DFT results

H/Si(100)-(2×1) at 1 ML coverage (one H on each dimerized Si), band of the bend of CH bonded to two C and Hf (mixed with the C-C stretch of CH bonded to two C and Hf; the highest in wavenumber of 6 such; 2 modes per cell) at the reacting site after the step Si-H* + HfCp(NMe2)3 → Si-Hf(C5H5)(NMe2)2* + HNMe2, in-plane cell area of 1.2 nm²; r²SCAN+rVV10 (remark: not checked against measurements; this method's intensities are noisy on Si and Ge, and weak ones by twofold or more; the product may have lower forms); infrared intensity (per cell, field normal to the surface): 3.8 km/mol